Calculated properties

Task: estimate the SCAN+rVV10 result for Ag$_{2}$P$_{2}$O$_{7}$ in C2/m (shear strain of +2.25% between the [001] and [010] directions) (remark: doubtful: the gap is so narrow that the bands may be crossed or inverted).
Answer: calculated smallest direct gap 0.245 eV

Task: estimate the GGA-PBEsol result for Ga$_{6}$InP$_{7}$ in I-4m2 (remark: without LO-TO splitting).
Answer: highest zone-center phonon 379 cm-1

Q: What does Stillinger-Weber (force field) give for ordered HgSe$_{0.75}$Te$_{0.25}$ in R3m ((11-20) biaxial strain, ε$_{∥}$ = +2.4%, ε$_{⊥}$ = 0)?
A: The energy relative to the unstrained cell is 11.22 meV/atom and the mean in-plane stress, positive in tension is 2.438 GPa.

Q: What does HSE06 give for Ti3Zn2Ga in P4/mmm (-1.5% biaxial strain in the (001) plane)?
A: The lowest optical phonon at the zone centre (negative if imaginary) is 104.2 cm⁻¹.